Task: estimate the r2SCAN on HSE06 geometries result for the (Ca_Ga–Sc_Ga) defect complex in GaN (charge +1, spin 1, about Cs symmetry, nucleus: Ga with 4 N at 1.93 to 1.96 Å, 1.96 Å from the atom with the most spin, mean of 2 alike) (remark: the isotropic part lacks core polarization; in a test radical the isotropic part was over 25% off the all-electron value).
Answer: isotropic ⁶⁹Ga hyperfine coupling a -45.3 MHz and axial ⁶⁹Ga hyperfine coupling b (A∥ = a + 2b) 1.33 MHz